Computed values

## tetragonal HfZrGeTiO8 [I-4]
r2SCAN results
directionally averaged hole effective mass (harmonic mean): 2.041 m0

## tetragonal Ca2CrWO8 [I-4m2]
PBEsol+U results
remark: doubtful
directionally averaged hole effective mass (harmonic mean): 7.249 m0

## orthorhombic ordered WSe1.5Te0.5 [Pmn2_1], two-dimensional crystal, 1 ML
rev-vdW-DF2 results
directionally averaged hole effective mass (harmonic mean): 0.477 m0

## monoclinic YInGaAlN4 [Cm]
PBEsol results
directionally averaged hole effective mass (harmonic mean): 1.721 m0
VRH shear modulus G: 50.39 GPa
E_Hill: 135.3 GPa
ω_max(Γ) of the simulation cell: 717.1 cm⁻¹
excess enthalpy over a mechanical mixture of Cm In2GaAlN4 and Cm Y2GaAlN4: 6.093 meV per atom
Poisson's ratio (Hill): 0.343

## monoclinic SnGeSi4O12 [C2]
optB88-vdW results
remark: doubtful
directionally averaged hole effective mass (harmonic mean): 3.158 m0

## cubic ordered CsCd0.5Hg0.5F3 [Fm-3m]
PBE results
remark: doubtful
directionally averaged hole effective mass (harmonic mean): 0.928 m0

## rhombohedral PbBi2Se4 [R-3m]
rev-vdW-DF2 results
directionally averaged hole effective mass (harmonic mean): 0.178 m0

## InGaSSe [R3m]
PBE results
directionally averaged hole effective mass (harmonic mean): 0.248 m0

## WMoO6 [Pmn21]
LDA results
directionally averaged hole effective mass (harmonic mean): 1.739 m0

## monoclinic ordered Al0.75In0.25P0.5Sb0.5 [Cm]
mBJ results
directionally averaged hole effective mass (harmonic mean): 0.263 m0

## trigonal Pb3HfZrTiO9 [P3m1]
mBJ results
directionally averaged hole effective mass (harmonic mean): 0.774 m0

## monoclinic YScInAlN4 [Pm]
PBEsol results
directionally averaged hole effective mass (harmonic mean): 0.456 m0
excess enthalpy over a mechanical mixture of R3m YSc2AlN4 and R3m YIn2AlN4: 26.32 meV per atom

## CdMg3Se2Te2 [Cmm2]
r2SCAN results
remark: doubtful
directionally averaged hole effective mass (harmonic mean): 0.436 m0

## PtSeTe, two-dimensional crystal
r2SCAN results
directionally averaged hole effective mass (harmonic mean): 0.857 m0

## rhombohedral ordered ScIn0.5Ga0.5O3 [R3]
PBEsol results
remark: doubtful
directionally averaged hole effective mass (harmonic mean): 1.445 m0

## monoclinic ordered Hf0.5Zr0.5SnSe4 [C2]
r²SCAN+rVV10 results
remark: doubtful
directionally averaged hole effective mass (harmonic mean): 0.674 m0

## β-quartz GeO2
PBEsol results
remark: doubtful
directionally averaged hole effective mass (harmonic mean): 3.479 m0

## rhombohedral ordered Sn0.125Ge0.375Si0.5C [R3m]
PBEsol results
directionally averaged hole effective mass (harmonic mean): 0.461 m0
excess enthalpy over a mechanical mixture of R3m SnSiC2 and R3m GeSiC2: 17.00 meV per atom

## A-type Y2O3 [P-3m1]
PBEsol results
directionally averaged hole effective mass (harmonic mean): 0.886 m0

## tetragonal LiBaGaP2 [I-4m2]
PBE+D3 results
directionally averaged hole effective mass (harmonic mean): 0.247 m0

## monoclinic Sc4AlInN6 [C2]
PBE results
directionally averaged hole effective mass (harmonic mean): 0.542 m0
VRH shear modulus G: 128.1 GPa
E_Hill: 315.4 GPa
ω_max(Γ) of the simulation cell: 631.9 cm⁻¹
excess enthalpy over a mechanical mixture of C2/m Sc2InN3 and C2/m Sc2AlN3: 18.38 meV per atom

## Sc4InN5 [Immm]
r2SCAN results
directionally averaged hole effective mass (harmonic mean): 0.482 m0

## WMoSe3Te [C2/m]
vdW-DF2 results
directionally averaged hole effective mass (harmonic mean): 1.147 m0

## rhombohedral CdCl2 [R-3m]
r²SCAN+D4 results
remark: doubtful
directionally averaged hole effective mass (harmonic mean): 1.335 m0

## orthorhombic ordered Hf0.25Zr0.75O2 [Amm2]
PBE+U results
remark: doubtful
directionally averaged hole effective mass (harmonic mean): 1.292 m0

## triclinic ordered Mg0.25Zn0.75SiN2 [P1]
PBE results
directionally averaged hole effective mass (harmonic mean): 1.151 m0
excess enthalpy over a mechanical mixture of Pna21 MgSiN2 and Pna21 ZnSiN2: -1.635 meV per atom

## monoclinic ordered Sn0.5Ge0.5S0.125Se0.625Te0.25 [Pm]
GLLB-SC results
directionally averaged hole effective mass (harmonic mean): 0.352 m0

## rhombohedral ordered CaZr0.5Hf0.5O3 [R3m]
PBE results
directionally averaged hole effective mass (harmonic mean): 1.530 m0

## rhombohedral ZnInAlS4 [R3m]
PBE results
directionally averaged hole effective mass (harmonic mean): 0.991 m0
VRH shear modulus G: 27.29 GPa
E_Hill: 73.00 GPa
elastic modulus C11: 109.5 GPa
elastic modulus C12: 63.47 GPa

## ScIn3O6 [Cm]
PBEsol results
remark: doubtful
directionally averaged hole effective mass (harmonic mean): 2.115 m0

## monoclinic Sc5AlN6 [P2/m]
r2SCAN results
directionally averaged hole effective mass (harmonic mean): 0.373 m0

## monoclinic Na2LiN3C3O3 [Cm]
PBE results
directionally averaged hole effective mass (harmonic mean): 2.560 m0
ω_max(Γ) of the simulation cell: 2245 cm⁻¹